Simulation summary

anatase TiO₂ supercell of 16 formula units containing 3 substitutional Sc (Ti site) and 1 interstitial Sc, lowest in energy of the arrangements tried, cell shape and volume relaxed, space group P1; r²SCAN+rVV10 (remark: not checked against measurements); average bond length at the Ti sites: 1.943 angstrom; effective CN of Ti atoms: 5.6; average bond length at the Sc sites: 2.062 angstrom; effective CN of Sc atoms: 5.7
amorphous In-Zn oxide (In:Zn = 2:1), O atom (bonded to 3 In and 1 Zn; 2.99 Å from the defect) at an O vacancy (charge 0; the missing O was bonded to 3 In; nearest metals In at 1.7 Å, In at 1.8 Å, In at 2.8 Å, In at 3.3 Å and In at 3.7 Å); LAK on r²SCAN geometries (remark: such values missed their lab check; a learned potential made the glass); C_Q (e²qQ/h) of ¹⁷O: -1.40 MHz
α-quartz SiO2 [P3221], As on Si's site next to interstitial H, net spin 1 μB at charge +1 and 0 μB at charge 0, in a metastable form at charge 0; HSE06 (remark: one charge is never the lowest (negative U); such energies were too low in their lab check); photon energy of vertical emission on electron capture at charge +1, if radiative: 3.83 eV; vertical photoionization energy for electron emission from charge state 0: 7.18 eV; vertical transition energy for radiative hole capture, initial charge state 0: 0.64 eV; vertical optical transition energy for hole ionization at q = +1: 3.99 eV
bare (111)-oriented iridium surface, W atom (in C4O4W; bonded to 4 C, and to 3 Ir of the surface) of the adsorbed product of the step W(CO)5* → W(CO)4* + CO* (earlier: W(CO)6 dissociates at its bond to CO), adsorption density 0.98 nm⁻²; RPBE ΔSCF on r²SCAN+rVV10 geometries (remark: its lab check passed, but had no case like this; its calibration, in a metal, may not carry over; the product may have lower forms; less sure for a transition metal in a compound); Fermi-referenced W 4f7/2 XPS binding energy calibrated to a single measured peak: 30.98 eV
dissociative electron ionisation of an isolated MnI(CO)₄ molecule into MnI(CO)₃⁺, neutral CO and 2 outgoing electrons; ωB97M-V//ωB97X-D3(BJ) (remark: not checked against measurements; far from the other functionals); 0 K thermochemical threshold energy: 7.77 eV
fluorinated β-Ga₂O₃(010) with 11.6 F/nm², reaction Ga(dmae)* + 2 F* → Ga vacancy + GaF2(dmae)(g) (dmae = 2-dimethylaminoethoxide) at a top Ga atom (originally bonded to 3 F and 2 O), periodic surface cell, 1.37 nm² in area; ωB97M-V//r²SCAN+rVV10 (remark: not checked against measurements; the surface is metastable, as it has a lower form); E_des(etch product): 5.54 eV
low-density amorphous InGaZnO₄ (5.53 g/cm³), Ga atom (bonded to 4 O; 3.61 Å from the defect) at an O vacancy holding one H (charge -1; as H on metal; the missing O was bonded to 3 In and 1 Zn; nearest metals In at 1.7 Å, Zn at 2.0 Å, In at 2.5 Å, In at 2.7 Å and In at 2.8 Å); r²SCAN (remark: not checked against measurements; a learned potential made the glass; it may ionize in a larger cell; metals trap two of the electrons, and in HSE06 such forms are almost never as stable as charge +1; without the cell's charged background, about 0.2 eV higher per unit of positive charge; with the core hole its sign may differ); Ga 1s BE shift (initial state only) vs. mean Ga BE of the defect-free film: 0.23 eV; Ga 1s binding energy shift without final-state effects, relative to the same atom in the absence of the defect: -0.02 eV
Ti(OiPr)4 adsorbed on a free monolayer of MoS2, coverage 0.72 × 10¹⁴ cm⁻², molecular state; rev-vdW-DF2//r²SCAN+rVV10 (remark: not checked against measurements); energy of adsorption, negative when adsorption is favorable: -0.96 eV
gas-phase reaction Sb(SiMe3)3 + NH3 → Sb(SiMe3)2(NH2) + SiHMe3; transition-state theory on CCSD(T)//PBE0-D3(BJ) (remark: not checked against measurements; the barrier from the reactants' complex may be much higher); log10 of the pseudo-first-order rate coefficient (s⁻¹) at 200 °C under 100 Pa of the co-reactant: -24.1; log10 of the pseudo-first-order rate coefficient (s⁻¹) at 300 °C under 100 Pa of the co-reactant: -19.4; log10 of the pseudo-first-order rate coefficient (s⁻¹) at 400 °C under 100 Pa of the co-reactant: -16.1
amorphous In-Ga-Zn oxide (In:Ga:Zn = 1:1:2), In atom (neighbours O at 2.08, 2.09, 2.15 and 2.17 Å; nearest metal Zn at 3.35 Å; 2.25 Å from the defect) at an O vacancy (charge +1; the missing O was bonded to 2 In and 2 Zn; nearest metals Zn at 1.7 Å, In at 2.3 Å, In at 2.8 Å, Zn at 3.1 Å and Ga at 3.1 Å); LAK on r²SCAN geometries (remark: not checked against measurements; a learned potential made the glass; it may ionize in a larger cell; the isotropic part lacks core polarization; this form is never the stable one in HSE06); isotropic hyperfine parameter a for In-115: 103 MHz; ¹¹⁵In HFCC (smallest-magnitude principal component): 100 MHz; principal value of A(¹¹⁵In) with the second-largest magnitude: 102 MHz; principal value of A(¹¹⁵In) with the largest magnitude: 106 MHz
cubic yttrium(III) oxide [Ia3̄], W incorporated on the Y sublattice (W_Y), Wyckoff 8a site, 6-fold coordinated by O, mean neighbour distance 2.28 Å; r²SCAN with HSE06 band edges (remark: such peaks were too low in GaN); PL band maximum ħω_max for radiative capture of a CBM electron in charge state +3: 1.88 eV
inward migration of oxygen at the Ni/Si-terminated (111) surface of NiSi, axes b < a < c, 1.3 O atoms/nm², from its most stable site on the surface to that up to 2.15 Å deep; BEEF-vdW + harmonic transition-state theory on rescaled rev-vdW-DF2 geometries and vibrations (remark: not checked against measurements; rough, as the saddle is mainly a motion of other atoms; the saddle leads to a state with a displaced host atom); log10 of the rate coefficient in 1/s at 200 °C: -26.1; log10 of the rate coefficient in 1/s at 300 °C: -19.3; log10 of the rate coefficient in 1/s at 400 °C: -14.5
wurtzite AlN alloyed with Mg and Ta at 25% and 12.5% of the cation sites, respectively, (0001) film, +1% biaxial strain, one Al₃₀Mg₁₂Ta₆N₄₈ SQS; r²SCAN+rVV10 (remark: this method missed its lab check); thickness-mode electromechanical coupling coefficient kt²: 21.4 %
clean m-ZrO₂(1̄11), C atom (in C4F4; bonded to 2 C, and to Zr of the surface) of reacted hexafluorobutadiene (split into C4F4 (on O and Zr) and 2 × F (on Zr)), adsorption density 0.75 nm⁻²; r²SCAN on r²SCAN+rVV10 geometries (remark: other products may be lower); ground-state Bader charge of C: 0.08 e
the reaction Mo(C2H4)Cl4* → MoCl4* + C2H4* on Mo(110); rev-vdW-DF2 (remark: this method puts whole depositions too far uphill); reaction energy with each species adsorbed separately: -1.06 eV
carbon (C) [Fd3̄m], compression ∥ [100], all other σij = 0; r²SCAN; initial modulus of elasticity: 1093 GPa
amorphous HfO₂ with 6.7 OH/nm², reaction O-H* + HfCp(NMe2)3 → O-Hf(NMe2)3* + CpH (HfCp(NMe2)3 = (cyclopentadienyl)tris(dimethylamido)hafnium), 1.19 nm² of surface per supercell; rev-vdW-DF2//r²SCAN+rVV10 (remark: not checked against measurements; one patch of a glass that a learned potential made; other bonds change too); reaction energy with the products still adsorbed, referenced to the separated reactants: -0.72 eV; reaction energy from the separated reactants to the separated products: -0.32 eV; gaseous product desorption energy: 0.40 eV
rhombohedral lithium metaniobate [R3c], Cu interstitial (Cuᵢ); DD-RSH-CAM (remark: a lower state may be missing; a charge may not be stable; the guest may have taken a host atom's site; this method missed its lab check on levels); zero-phonon energy for electron capture at a centre of charge +3: 4.58 eV; structural relaxation energy after a defect of charge +3 captures an electron: 1.38 eV; mean phonon energy ħω for electron capture at q = +3: 72 meV; lower bound on the electron–phonon coupling strength (Huang–Rhys S) for electron capture at defect charge +3: 19.1; classical barrier for nonradiative electron capture in the +3 charge state: 1.84 eV; PL band maximum ħω_max for radiative capture of a CBM electron in charge state +3: 3.19 eV
Ti(CH₃)Cl₃ on N/Ti-terminated TiN(100); optB88-vdW//rev-vdW-DF2 (remark: the same calculation in rev-vdW-DF2 missed its lab check on binding energies); free energy of adsorption with harmonic vibrational contributions at 200 °C and 10 Pa: -2.08 eV; free energy of adsorption with harmonic vibrational contributions at 300 °C and 10 Pa: -1.77 eV; free energy of adsorption with harmonic vibrational contributions at 400 °C and 10 Pa: -1.48 eV
bare Ru(0001), reaction Hf(NMe2)4 → C8H23HfN4* + H* (by C-H scission; Hf(NMe2)4 = tetrakis(dimethylamido)hafnium) at a full inhibitor layer of methanesulfonic acid (bound by MeSO3H → CH3SO3* + ½ H2; 5.7 per nm²), less one molecule per cell,, 1.57 nm² cell; rev-vdW-DF2//r²SCAN+rVV10 (remark: not checked against measurements; a product has no bond to the surface, and might desorb; the inhibitors move aside, over an unknown barrier); reaction energy with the products still adsorbed, referenced to the separated reactants: -1.23 eV
HF-induced splitting of Si(OH)₃-OSiF₃ (SiO₂ model cluster) at its Si–O bond under aqueous conditions, 3 extra explicit H2O, [etchant] = 1 M, associative pathway; PBE0-D3(BJ)/SMD//B3LYP-D4 (remark: this method missed its lab check; the change with temperature is unreliable); per-bond log10 TST rate (rate in s⁻¹) for 1 M etchant at T = 80 °C: 4.7
wurtzite gallium mononitride, Sc–vacancy defect pair (Sc_Ga–V_Ga), spin-polarized, total moment 2 μB at charge state +1 and 3 μB at charge state 0; HSE06 + one-dimensional multiphonon theory (remark: may be a broken-symmetry spin state; the spin is unsure; the pair isn't bound at some charges; other routes probably dominate; such values missed their lab check badly, and real capture can be far faster); direct MPE hole capture cross section at 300 K (initial charge 0): 4.1e-17 cm²; direct MPE hole capture cross section at 150 K (initial charge 0): 6e-17 cm²; direct MPE hole capture cross section at 450 K (initial charge 0): 3.1e-17 cm²; direct multiphonon hole capture coefficient at 300 K for the defect in charge state 0: 4.1e-10 cm³/s; local Arrhenius activation energy of the cross-section for capturing a hole at charge 0, near 300 K: -0.02 eV
diamond cubic elemental silicon [Fd3̄m], Al–Ga defect pair (Al_Si–Ga_Si), lowest-energy structure taken separately for each charge; HSE06; relaxation volume (charge state -1, electron reservoir at the VBM): 9.1 Å3; relaxation volume of the defect with charge -1, electron chemical potential at the CBM: 12.0 Å3; slope of defect formation energy vs. (001) biaxial tensile strain, charge state -1, Fermi level at VBM: -70 meV/%; strain derivative of the defect formation energy for uniaxial stress along [110] (tensile strain positive), charge state -1, EF at the VBM, minimum over defect orientations: -58 meV/%; maximum strain derivative of the defect formation energy over orientations, uniaxial tension along [110], charge state -1, Fermi level at the VBM: -8 meV/%
amorphous ternary oxide containing indium and gallium in a mole ratio of 3 to 1, Ga atom (neighbours O at 1.81, 1.81, 1.87 and 1.88 Å; nearest metal In at 2.98 Å), sample 2, generated by quenching, no defect introduced; r²SCAN ΔSCF (remark: not checked against measurements; a learned potential made the glass); Ga 2p XPS binding energy shift vs. the mean over Ga atoms in the defect-free film: -0.36 eV